Computed values

rev-vdW-DF2 run on the reaction CH2NCCH* + O* → CHCNCH* + OH* on Ru(10-11) (remark: this method missed its lab check) finished: energy barrier measured from the isolated adsorbed reactants = 1.96 eV
RPBE//rev-vdW-DF2 run on reaction Ni(Cp)* + H* → Ni* + CpH* on Ni-terminated δ-Ni2Si(100) (axes b < a < c) (remark: the saddle is only one stage's, and another may be higher; DFT didn't follow the whole path) finished: energy barrier measured from the isolated adsorbed reactants = 0.68 eV
r2SCAN+rVV10//rev-vdW-DF2 run on the reaction Ti(CH3CH(CH3)O)2* + H* → Ti(CH3CH(CH3)O)* + CH3CH(CH3)OH* on Si-terminated C54-TiSi2(111) (remark: the same calculation in rev-vdW-DF2 missed its lab check; the saddle is only one stage's, and another may be higher; DFT didn't follow the whole path) finished: energy barrier measured from the isolated adsorbed reactants = 1.28 eV
rev-vdW-DF2 run on surface step Si3H8* + I* ⟶ SiH3SiH2SiH2* + HI* on TaSi2(10-12) terminated by Si (remark: this method missed its lab check; the surface itself rearranges; only an estimate, as no saddle converged) finished: energy barrier measured from the isolated adsorbed reactants = 1.01 eV